{"compound": "Sn2LaCa", "space_group": "Amm2, orthorhombic", "method": "DFT (r2SCAN)", "resistivity at 300 K (a) [μΩ cm]": 45, "resistivity at 300 K (b) [μΩ cm]": 220, "resistivity at 300 K (c) [μΩ cm]": 140}
{"compound": "GaMg2", "space_group": "P-62c, hexagonal", "method": "DFT (r2SCAN)", "resistivity at 300 K (a) [μΩ cm]": 34, "resistivity at 300 K (c) [μΩ cm]": 27}